Calculated properties

crystal  method  remark  result
a-Si24.6La10.5O64.9  a learned potential  -  mass density 3.531 g cm⁻³; number density of atoms 66.66 atoms/nm³; coordination number averaged over all cations 4.871
a-SnTe (atomic ratio Sn:Te = 11:89)  r2SCAN with HSE06's shift  a learned potential made the glass  real part of the refractive index at 1550 nm 5.413
a-GeTeS (atomic ratio Ge:Te:S = 39:39:22)  r2SCAN  a learned potential made the glass  static dielectric constant ε_0 20.3
amorphous Hf75Ta25 oxide  r2SCAN with HSE06's shift  a learned potential made the glass  theoretical E_Tauc 5.03 eV; real part of the refractive index at 633 nm 2.110
a-Si–Al–Y–O–N (19.4 at.% Si, 11.8 at.% Al, 6.8 at.% Y, 52.7 at.% O and 9.3 at.% N)  r2SCAN  a learned potential made the glass  formation energy per atom -2.827 eV atom⁻¹
CoNiB metallic glass (atomic ratio Co:Ni:B = 40:33:27)  r2SCAN  a learned potential made the glass  mass density 8.139 g cm⁻³; average coordination number 11.8; average bond length d_avg 2.351 Å; formation energy per atom -0.0217 eV atom⁻¹
a-Ta21.4Ti8.3O70.2  r2SCAN with HSE06's shift  a learned potential made the glass  theoretical E_Tauc 4.43 eV; real part of the refractive index at 633 nm 2.162
amorphous Si75Sr25 oxynitride with 19% N  r2SCAN  a learned potential made the glass  static dielectric constant ε_0 7.51
a-Si–Al–O–N (18.9 at.% Si, 18.1 at.% Al, 59.2 at.% O and 3.8 at.% N)  r2SCAN  a learned potential made the glass  static dielectric constant ε_0 5.71
a-GeTe (atomic ratio Ge:Te = 15:85)  r2SCAN+D3  a learned potential made the glass  theoretical energy gap excluding band tails 0.90 eV
a-Si–Al–B–O–N (27.2 at.% Si, 10.4 at.% Al, 2.4 at.% B, 33 at.% O and 27 at.% N)  r2SCAN+rVV10  a learned potential made the glass  mass density 2.758 g cm⁻³; E-modulus 152 GPa; average number of nearest neighbors per cation 4.00; average bond length d_avg 1.720 Å; formation energy per atom -2.05 eV atom⁻¹
a-Zn23.5Sn13.8Al4.6O58.1  r2SCAN with HSE06's shift  a learned potential made the glass  real part of the refractive index at 633 nm 2.007
amorphous Si65Al35 oxide  r2SCAN with HSE06's shift  a learned potential made the glass  theoretical E_Tauc 6.47 eV; real part of the refractive index at 633 nm 1.509
a-Nb5.6Al3.6Te23.8O67  r2SCAN with HSE06's shift  a learned potential made the glass  theoretical E_Tauc 3.75 eV; real part of the refractive index at 633 nm 2.115
amorphous Ge39As22Se39  r2SCAN+rVV10  a learned potential made the glass  mass density 4.751 g cm⁻³; E-modulus 30.6 GPa; average coordination number 3.01; average bond length d_avg 2.456 Å; formation energy per atom -0.0624 eV atom⁻¹
a-Ti19.8La16.2O64  r2SCAN  a learned potential made the glass  static dielectric constant ε_0 25.1
a-GeSiAsTe (atomic ratio Ge:Si:As:Te = 17:10:19:54)  r2SCAN+rVV10  a learned potential made the glass  mass density 5.039 g cm⁻³; E-modulus 22.0 GPa; average coordination number 2.73; average bond length d_avg 2.587 Å; formation energy per atom 0.0523 eV atom⁻¹
a-Si28.6Mg7.1O64.3  r2SCAN  a learned potential made the glass  static dielectric constant ε_0 4.91
amorphous Sb33Ge29Se38  r2SCAN with HSE06's shift  a learned potential made the glass  real part of the refractive index at 1550 nm 4.554
amorphous Ni50Co28P22  r2SCAN  a learned potential made the glass  mass density 8.051 g cm⁻³; average coordination number 11.8; average bond length d_avg 2.464 Å; formation energy per atom -0.216 eV atom⁻¹
a-Hf19.1Al6.8Zr5.8Nb2.4O65.9  r2SCAN with HSE06's shift  a learned potential made the glass  theoretical E_Tauc 4.94 eV; real part of the refractive index at 633 nm 2.053
ZrCoTiTa metallic glass (atomic ratio Zr:Co:Ti:Ta = 39:27:21:13)  r2SCAN  a learned potential made the glass  mass density 7.990 g cm⁻³; average coordination number 12.4; average bond length d_avg 2.932 Å; formation energy per atom -0.00772 eV atom⁻¹
a-Si21Sc10.7Mg5.2O63.2  r2SCAN  a learned potential made the glass  formation energy per atom -3.114 eV atom⁻¹
a-SiTeSe (atomic ratio Si:Te:Se = 31:32:37)  r2SCAN with HSE06's shift  a learned potential made the glass  real part of the refractive index at 1550 nm 2.454
a-Si–Al–Ca–O–N (25.3 at.% Si, 10.1 at.% Al, 4.8 at.% Ca, 38.3 at.% O and 21.5 at.% N)  r2SCAN  a learned potential made the glass  static dielectric constant ε_0 7.98
a-Al13.4Ta12.1Si8.1O66.4  HSE06  a learned potential made the glass  theoretical E_g including tail states 4.88 eV
amorphous Si72Ta28 oxynitride with 15% N  r2SCAN  a learned potential made the glass  formation energy per atom -2.584 eV atom⁻¹
a-Hf27.7Al4.2Sr3.2O64.9  r2SCAN  a learned potential made the glass  static dielectric constant ε_0 16.6
amorphous Ge14Se86  r2SCAN  a learned potential made the glass  static dielectric constant ε_0 7.89
a-Hf19.5Al12.8Ti3.2O64.5  r2SCAN  a learned potential made the glass  static dielectric constant ε_0 15.5
amorphous Ge48Te36Se16  r2SCAN+rVV10  a learned potential made the glass  mass density 5.334 g cm⁻³; E-modulus 29.4 GPa; average coordination number 2.97; average bond length d_avg 2.661 Å; formation energy per atom -0.000303 eV atom⁻¹
a-La9.8Hf9.5Zr8.7Y8.4O63.6  r2SCAN+rVV10  a learned potential made the glass  mass density 6.639 g cm⁻³; E-modulus 117 GPa; average number of nearest neighbors per cation 6.48; average bond length d_avg 2.265 Å; formation energy per atom -3.76 eV atom⁻¹